First-principles data

With HSE06 hybrid DFT, we obtain for ZnAlF5 (space group Immm) a computed least direct gap of 8.02 eV and a computed band gap with spin-orbit coupling of 7.95 eV.
Calculations on Li3NpSe4 (space group P2/c) with r2SCAN meta-GGA yield a net moment of 0.0 μB/atom.
Calculations on Y7Ni2S2 (space group Imm2) with r2SCAN meta-GGA yield an elastic constant (C11) of 126 GPa, an elastic constant (C12) of 48.6 GPa, an elastic constant (C13) of 46.9 GPa, an elastic constant (C22) of 110 GPa, an elastic constant (C23) of 31.6 GPa and an elastic constant (C33) of 81.3 GPa.
Calculations on CuAg2 (space group I4/mmm) with r2SCAN meta-GGA yield an interband ε2 (3 eV) of 2.8 and an interband ε2 (5 eV) of 4.1.
Calculations on Hg3In2S6 (space group R3) with r²SCAN+rVV10 yield a mean Bader charge (Hg) of 0.57 e, a mean Bader charge (In) of 1.34 e and a mean Bader charge (S) of -0.73 e.
Calculations on Zr4FeAl (space group P4/mcc) with r2SCAN meta-GGA yield an energy of formation of -0.2 eV/atom.
With r²SCAN+rVV10 shifted to the HSE06 gap, we obtain for K3ScPu2S6 (space group C2/m) a refractive index at 589 nm (perpendicular to the ab plane) of 2.12, a refractive index at 589 nm (along a) of 2.41 and a refractive index at 589 nm (along b) of 2.45.
Calculations on BaSc2Pt2 (space group I4/mmm) with r2SCAN meta-GGA yield a field gradient Vzz (Ba) of 5.63 ×10²¹ V/m², a field gradient's asymmetry (Ba) of 0.00, a quadrupole coupling size (Ba) of 32.2 MHz, a highest NQR line (Ba) of 16.1 MHz, a field gradient Vzz (Sc) of 2.99 ×10²¹ V/m² and a field gradient's asymmetry (Sc) of 0.00.
With r2SCAN meta-GGA, we obtain for LiCuU2O2Se2 (space group P-4m2) a hole mass (in the ab plane) of 6.6 m_e and a hole mass (along c) of 18 m_e.
With r2SCAN meta-GGA, we obtain for NiRh4 (space group I4/m) a nearest neighbours (Rh–Rh) of 2.63 Å and a nearest neighbours (Ni–Rh) of 2.64 Å.
With HSE06 hybrid DFT, we obtain for Ag6TaF12 (space group R-3) a computed gap of one spin of 3.27 eV.
With r2SCAN meta-GGA, we obtain for WRhZn (space group P4/nmm) a mean Bader basin volume (W) of 15.0 Å³, a mean Bader basin volume (Rh) of 15.6 Å³ and a mean Bader basin volume (Zn) of 12.4 Å³.
With r2SCAN meta-GGA, we obtain for LiSbP4O12 (space group C2/c) a mean Bader basin volume (Li) of 3.0 Å³, a mean Bader basin volume (Sb) of 15.6 Å³, a mean Bader basin volume (P) of 2.8 Å³ and a mean Bader basin volume (O) of 16.0 Å³.
With r2SCAN meta-GGA, we obtain for palladium silicide (space group I4/mmm) a computed band gap of 0.0 eV. Experiment gives Pd2Si (P-62m) a band gap of 0 eV (a metal, no gap).
Calculations on Mg2AsN3 (space group Cmc21) with r2SCAN meta-GGA yield a distance to the next valence band of 0.00 eV.
Calculations on FePdPt2 (space group R3m) with r2SCAN meta-GGA yield an interband ε2 (0.5 eV) of 67, an interband ε2 (0.75 eV) of 63, an interband ε2 (1 eV) of 45, an interband ε2 (1.25 eV) of 40, an interband ε2 (1.5 eV) of 32 and an interband ε2 (2 eV) of 21.
With r2SCAN meta-GGA, we obtain for Ca3La2Ag9 (space group C222) a states at the Fermi level per eV per atom of its element (Ca 3d) of 0.53, a states at the Fermi level per eV per atom of its element (La 5d) of 1.20, a states at the Fermi level per eV per atom of its element (La 4f) of 0.16 and a states at the Fermi level per eV per atom of its element (Ag 4d) of 0.032.
With r²SCAN+rVV10 shifted to the HSE06 gap, we obtain for Cs5As2Cl2 (space group Cmce) a refractive index at 589 nm (along a) of 2.18, a refractive index at 589 nm (along b) of 2.13 and a refractive index at 589 nm (along c) of 2.14.
Calculations on Co2(SO4)3 (space group P-1) with r²SCAN+U yield a volume of 13 Å³/atom.
With r²SCAN shifted to the HSE06 gap, we obtain for Na4MgU3N8 (space group R-3m) a refractive index at long wavelengths of 2.48, an electronic permittivity of 6.13, a refractive index at 589 nm of 2.64, a birefringence at long wavelengths of 0.467, a birefringence at 589 nm of 0.558 and a Abbe number of 11.
With r²SCAN+rVV10, we obtain for Ba6P3S (space group P21/c) a states at the Fermi level per eV per atom of its element (Ba 5d) of 0.34, a states at the Fermi level per eV per atom of its element (P 3p) of 0.084 and a states at the Fermi level per eV per atom of its element (S 3p) of 0.047.
With r2SCAN meta-GGA, we obtain for quicklime (space group P63/mmc) an energy of formation of -3.1 eV/atom. Experimentally, CaO (cubic, Fm-3m) has a formation enthalpy of -634.9 kJ/mol, or -3.29 eV/atom (298 K).
Calculations on Cs2LiNiI6 (space group P-3m1) with r²SCAN+U+rVV10 yield a mean Bader basin volume (Cs) of 39.0 Å³, a mean Bader basin volume (Li) of 3.9 Å³, a mean Bader basin volume (Ni) of 12.4 Å³ and a mean Bader basin volume (I) of 46.1 Å³.
With r²SCAN + spin-orbit coupling, we obtain for PaICl6 (space group P-1) a valence spin splitting of 0.00 meV, a valence spin splitting coefficient α of 0.00 eV Å, a conduction spin splitting of 0.00 meV and a conduction spin splitting coefficient α of 0.00 eV Å.